Simulation summary

Crystal	Symmetry	Case	Method	Remark	Result
Ti-Pt-Sn compound Ti6PtSn2	P-62m	Cd-on-Sn substitution, 1 out of 6	HSE	-	density of states within about 0.4 eV of the Fermi level 0.676 states/eV per atom
Ti2CN	P3m1	Sn substituting for Ti (site 1 of 6), 1 in 24	GGA-PBEsol	-	density of states within about 0.4 eV of the Fermi level 0.313 states/eV per atom
Zr5RhZn4	P4/mmm	-	BEEF-vdW	-	density of states within about 0.4 eV of the Fermi level 0.628 states/eV per atom
La-Rh-Cu-Ga compound La2Rh3CuGa4	P-4m2	-	GGA-PBEsol	-	density of states within about 0.4 eV of the Fermi level 0.715 states/eV per atom; shear modulus (Hill average) 12.36 GPa; Young's modulus (Hill average) 35.85 GPa; elastic constant C11 142.5 GPa; elastic constant C12 95.00 GPa; elastic constant C13 113.6 GPa
MoIr5Al4	P4/mmm	neutral Al-on-Mo antisite, 40-atom cell	OFR2	-	density of states within about 0.4 eV of the Fermi level 0.294 states/eV per atom
Y-Rh-Al compound YRhAl5	P4/mmm	Cd-on-Al substitution (12-fold site), 5% Cd substitution	r²SCAN	-	density of states within about 0.4 eV of the Fermi level 0.251 states/eV per atom
Si7C4Ge3	P1	P substituting for C (site 1 of 4), 1 in 8	HSE	doubtful: the cell isn't fully relaxed	density of states within about 0.4 eV of the Fermi level 0.142 states/eV per atom
Nb-Ru-Al compound NbRu2Al	Fm-3m	-	r²SCAN+rVV10+SOC	-	density of states within about 0.4 eV of the Fermi level 0.072 states/eV per atom
Mg2AgGa8	P4/mmm	neutral Ag-on-Ga antisite (site 2 of 3), 33-atom cell	r²SCAN	-	density of states within about 0.4 eV of the Fermi level 0.334 states/eV per atom
Ta2Hf2S5Se3	P3m1	-	HSE06+D3(BJ)	-	density of states within about 0.4 eV of the Fermi level 0.282 states/eV per atom
La2Nb2O5S2	I4/mmm	N substituting for O (4-fold site), 20% N	GGA-PBEsol	-	density of states within about 0.4 eV of the Fermi level 0.240 states/eV per atom
Ti-Mo-Au-Al compound TiMoAuAl	Pmmm	neutral interstitial He, 32-atom host supercell	GGA-PBEsol	-	density of states within about 0.4 eV of the Fermi level 0.573 states/eV per atom
Ge4C	P-1	As-on-Ge substitution (site 4 of 4), 1 out of 24	HSE	-	density of states within about 0.4 eV of the Fermi level 0.095 states/eV per atom
Zr-Co-In compound Zr6CoIn2	P-62m	Ta-on-Zr substitution (13-fold site), 1 out of 18	r²SCAN	-	density of states within about 0.4 eV of the Fermi level 1.038 states/eV per atom
Nb-Mo-Cr compound NbMoCr4	F-43m	W-on-Mo substitution, 1 out of 4	BLYP	-	density of states within about 0.4 eV of the Fermi level 1.305 states/eV per atom
Pt-Al compound Pt8Al21	I4_1/a	Ga-on-Pt substitution (10-fold site), 1 out of 16	optB88-vdW	-	density of states within about 0.4 eV of the Fermi level 0.224 states/eV per atom